1. rutile tin(IV) oxide (space group P4₂/mnm, tetragonal), N_{O}-Sb_{Sn} complex, charge +1, spin 1/2, about Cs symmetry, nucleus: Sn with 6 O at 2.05 to 2.09 Å, 4.71 Å from the atom with the most spin: PBEsol on HSE06 geometries (remark: the isotropic part lacks core polarization) Fermi contact term of the ¹¹⁹Sn hyperfine interaction 26.6 MHz, ¹¹⁹Sn dipolar hyperfine coupling T (A∥ = a_iso + 2T) 0.65 MHz
2. amorphous indium gallium zinc oxide with an atomic ratio of In:Ga:Zn = 1:1:2, mean spectrum of 64 random O atoms, pristine, broadened by 1 eV, energies aligned to the experimental peak of ZnO: r²SCAN with half a core hole (remark: such values missed their lab check; a learned potential made the glass) O K-edge absorption onset at a cross section of 0.25 Mb 531.88 eV, spectral centroid E_c of the oxygen K-edge absorption in the range 528 to 548 eV 538.84 eV, X-ray energy at which the O K-edge absorption has its only peak 537.5 eV
3. pristine In₀.₅Ga₀.₅As (110) facet, C atom (bonded to 3 H and C) of intact adsorbed EtSH, θ = 0.69 nm⁻²: r²SCAN ΔSCF on r²SCAN+rVV10 geometries (remark: not checked against measurements; the alloy is an ordered stand-in) C 1s binding energy shift relative to C bonded to 3 H and C in gas-phase ethanethiol -0.69 eV, initial-state part of the C 1s shift (relative to C bonded to 3 H and C in gaseous EtSH) 0.76 eV, final-state (screening) part of the C 1s shift (relative to C bonded to 3 H and C in gaseous EtSH) -1.45 eV
4. amorphous indium gallium zinc oxide with an atomic ratio of In:Ga:Zn = 4:1:1, Zn atom (neighbours O at 1.87, 1.91 and 1.93 Å; nearest metal In at 3.05 Å; 1.96 Å from the defect) at an O vacancy with one H 4.2 Å away (charge 0; as H on metal; the missing O was bonded to 1 In and 2 Ga; the metals nearest to the vacant site are In at 1.9 Å, Zn at 2.0 Å, In at 2.4 Å, In at 2.5 Å and Ga at 3.4 Å): LAK on r²SCAN geometries (remark: not checked against measurements; a learned potential made the glass; the structure isn't a minimum in HSE06; the isotropic part lacks core polarization; this form is never the stable one in HSE06) isotropic ⁶⁷Zn hyperfine coupling constant -1.0 MHz, zinc-67 principal hyperfine parameter A of smallest magnitude -5.5 MHz, intermediate-magnitude principal value of the ⁶⁷Zn hyperfine tensor -8.1 MHz, largest-magnitude ⁶⁷Zn A-tensor principal component 10.8 MHz
5. reaction of adsorbed MoF₅ with adsorbed Si to form adsorbed MoF₄ and adsorbed SiF on the Si-terminated (110) facet of Mo₅Si₃: harmonic transition-state theory on optB88-vdW//rev-vdW-DF2 (remark: the same calculation in rev-vdW-DF2 missed its lab check on barriers; a much lower path may exist) log10(k_f/s⁻¹) at 200 °C, per site at unit coverages 1.0, log10(k_f/s⁻¹) at 300 °C, per site at unit coverages 3.2, log10(k_f/s⁻¹) at 400 °C, per site at unit coverages 4.8, log10 of the site-normalized backward rate constant in s⁻¹ at unit coverages, 300 °C -3.8
6. CH₄* → CH₃* + H* on Ni/Si-terminated NiSi(111) with 5.2 CH₃/nm² preadsorbed, simulation cell of 1.16 nm² in the surface plane: RPBE//rev-vdW-DF2 activation barrier relative to the adsorbed reactant 2.10 eV, E_TS − E(separately adsorbed products) 0.70 eV, E_TS relative to the gas-phase reactant 2.18 eV, coverage-induced shift of the transition-state energy from its clean-surface value, both relative to the gas phase 0.69 eV
7. gaseous Rh(EtCp)(C2H4)2, name: (ethylcyclopentadienyl)bis(ethylene)rhodium: binary-encounter-Bethe (BEB) theory on G0W0 levels//ωB97X-D3(BJ) (remark: not checked against measurements) maximum total electron-impact ionization cross section 37.8 Å², energy of the electron-impact ionisation cross-section maximum 71 eV
8. O3≡Si• dangling bond near the SiO₂/Si₀.₇₅Ge₀.₂₅(110) interface, with the Si₀.₇₅Ge₀.₂₅ pseudomorphically strained to Si, 4.3 Å into the amorphous SiO2 from interface 2, total charge 0, reaction: Si-H + HF → Si-F + H2: HISS (remark: one path at one site in one model; the products have a lower arrangement; not checked against measurements) reverse activation energy 2.64 eV, total-energy change from initial to final state -0.82 eV
9. aqueous [WO2(H2SiO4)(H3SiO4)(OH)(H2O)]²⁻, distorted octahedral, singlet, ligand bound by 2 O, protonated at O ×5; ligand, in any protonation state: silicate: ωB97M-V/SMD//B3LYP-D4 with no outer waters IAO partial charge of the most positively charged hydrogen atom 0.421 e
10. β-trisilicon tetranitride (space group P6₃/m, hexagonal), Si_{N}-Hᵢ complex, 3-coordinate N site, mean N–Si bond length 1.74 Å, spin-only moments 1 μB (charge -1) and 0 μB (charge -2), charge -1 in a higher-lying local minimum: HSE06 + one-dimensional multiphonon theory (remark: one charge is never the lowest (negative U); the pair isn't bound at some charges; from an extrapolated curve; other routes probably dominate; such values missed their lab check badly, and real capture can be far faster) hole-capture cross section of the -2 charge state at 300 K, direct multiphonon process 7e-24 cm², hole-capture cross section of the -2 charge state at 150 K, direct multiphonon process 5e-24 cm², hole-capture cross section of the -2 charge state at 450 K, direct multiphonon process 2e-23 cm², C_p (300 K, direct multiphonon capture, defect charge q = -2 before capture) 8e-17 cm³/s, local Arrhenius activation energy of the cross-section for capturing a hole at charge -2, near 300 K 0.04 eV
11. gaseous Ru((CH3)3CNH)F4: r²SCAN-D4//ωB97X-D3(BJ) energy of the quartet relative to the doublet 14.0 kJ/mol
12. carbon (space group Fd3̄m, cubic), 90° Shockley partial dislocation with an H interstitial, Burgers vector 1/6⟨112⟩, line along ⟨110⟩, glide plane (111), core structure: glide set, with the double-period reconstruction, one defect per 10.1 Å of line: r²SCAN (remark: not checked against measurements) (+1/0) transition level above the bulk valence band maximum for the defect at the dislocation core 0.51 eV, (0/-1) transition level above the bulk valence band maximum for the defect at the dislocation core 2.88 eV, ε(+1/0) − E_VBM in the bulk 1.00 eV, ε(0/-1) − E_VBM in the bulk 3.39 eV
13. amorphous In-Ga-Zn oxide (In:Ga:Zn = 2:1:2), Zn atom (bonded to 4 O; 2.75 Å from the defect) at an O vacancy (charge +2; the missing O was bonded to 3 In and 1 Zn; nearest metals Zn at 2.0 Å, In at 2.2 Å, In at 2.6 Å, Zn at 2.8 Å and In at 3.2 Å): r²SCAN (remark: not checked against measurements; a learned potential made the glass; without the cell's charged background, about 0.2 eV higher per unit of positive charge; with the core hole its sign may differ) Zn 1s BE shift (initial state only) vs. mean Zn BE of the defect-free film 0.19 eV, initial-state Zn 1s core-level shift (CLS) from the same atom's binding energy in the pristine structure 0.15 eV
14. adsorbate-free W(110), one impact of a neutral 50 eV Ar atom, normal incidence, aim line 1.57 Å off one topmost W and 1.69 Å off a second topmost W, 0 K: r²SCAN molecular dynamics (remark: not checked against measurements; one trajectory, not a mean) number of ruptured substrate bonds in the final configuration 0.00
15. Al₂Sc (space group Fd3̄m, cubic), free-standing (100) slab, 1.07 nm thick,, 11 atomic planes, top and bottom surfaces terminated by aluminum: r²SCAN (remark: this method missed its lab check on elements' work functions) work function 4.30 eV
16. Co (space group Fm-3m), Mn-F pair (Mn on Co's site and F off-centre on a vacant Co site), 108-site supercell, 2.05 Å apart, on lattice sites 2.48 Å apart, sharing 2 host neighbours, F beside 2 Co: r²SCAN Mn site moment, m(Mn) 3.58 μ_B, F site moment, m(F) 0.07 μ_B
17. the reaction AlI3* → AlI2* + I* on Al-terminated Al3Ti(110) precovered with 17.9 Ti per nm², 1.4 nm² cell: optB88-vdW//rev-vdW-DF2 (remark: the same calculation in rev-vdW-DF2 missed its lab check on clean surfaces' barriers; the surface itself rearranges; the program warned about an electronic state; an adsorbate has partly split; it may split as it lands; the saddle is mainly another motion than the bond's breaking; further bonds break past the saddle) activation barrier relative to the adsorbed reactant 0.03 eV
18. α-cristobalite SiO2(101) with 4.9 single silanols per nm², C atom (in C5H12CuNO; bonded to H, O and 2 C) of the adsorbed product of the step O-H* + Cu(dmap)2 → O-Cu(dmap)* + Hdmap (dmap = 1-dimethylamino-2-propoxo), coverage 0.61 per nm²: r²SCAN+rVV10 (remark: the product may have lower forms) r(C-H) 1.10 Å, r(C-O) 1.41 Å, bond distance R(C–C) 1.52 Å, vertical position with respect to the top non-H surface atom prior to adsorption 2.5 Å
19. the reaction AlH2* + CuI* → AlH2I* + Cu* on Al/Cu-terminated θ-CuAl2(101): optB88-vdW//rev-vdW-DF2 (remark: the same calculation in rev-vdW-DF2 missed its lab check) activation barrier from reactants adsorbed at infinite separation 0.20 eV
20. a shorted capacitor of polar (Pca21) HfO2 (001) between Mo(110) electrodes, 8 cation planes thick, bcc Mo strained to fit the film, abrupt single-domain model, polarization counted from cubic fluorite, with 1/2 H added for each outermost cation at its top interface, polarized away from the top interface, planes counted from the interface that the polarization points away from: r²SCAN+rVV10 (remark: not checked against measurements) cation ⟨q_Bader⟩ in cation layer 1 2.51 e, cation ⟨q_Bader⟩ in cation layer 2 2.65 e, cation ⟨q_Bader⟩ in cation layer 3 2.65 e, cation ⟨q_Bader⟩ in cation layer 4 2.65 e, cation ⟨q_Bader⟩ in cation layer 5 2.66 e, cation ⟨q_Bader⟩ in cation layer 6 2.66 e
21. the transition state of the gas-phase oxygen transfer IrCl3 + N2O → IrOCl3 + N2, singlet path: ωB97X-D3(BJ) imaginary frequency ν‡ (absolute value) 792 1/cm, Ir···N separation in the additional bonding contact between the reactants 3.00 Å, Mayer bond order (MBO) of the additional Ir–N bond linking the reactants 0.13, q_Hirshfeld (first reactant fragment) -0.08 e
22. [Zr(C₄H₂O₄)(OH)₂(H₂O)₂] in aqueous solution, distorted octahedral, singlet, ligand bound by 2 carboxyl O; ligand, in any protonation state: maleate: ωB97M-V/SMD//B3LYP-D4 with no outer waters lowest Zr–O(carboxyl) Wiberg bond index 0.47, highest Zr–O(carboxyl) Wiberg bond order 0.61, lowest Zr–hydroxide bond order (Wiberg) 0.94, largest Zr–hydroxide Wiberg bond order 0.95, lowest Wiberg index between zirconium and an aqua ligand 0.28, Zr–H₂O Wiberg bond order (highest value) 0.33
23. (0001) surface of GaN with an Cl : top-Ga ratio of 3 : 4, top Ga atom (originally bonded to 3 N and 2 Cl) carrying 1 acnac (the surface has 1 Cl fewer; acnac = 4-iminopent-2-en-2-olate), lateral cell area of 1.05 nm²: r²SCAN+rVV10 (remark: the polar slab has an unscreened field) Ga Bader charge 1.78 e, overall QTAIM (Bader) charge of the ligands -0.55 e, outward displacement of the Ga atom -0.05 Å, shortest bond distance from the Ga atom to the surface 1.94 Å, no. of Ga-surface bonds left 3
24. polar orthorhombic (Pca21) Hf₀.₅Zr₀.₅O₂ with Ti on 12.5% of the cation sites, ε_biax = -2%, (111) film, one Hf₁₄Zr₁₄Ti₄O₆₄ SQS, monodomain, axes: 1 long, 3 along P (P = 0 in fluorite): LDA (remark: not checked against measurements) d33,f (clamped film, out-of-plane) -2.51 pm/V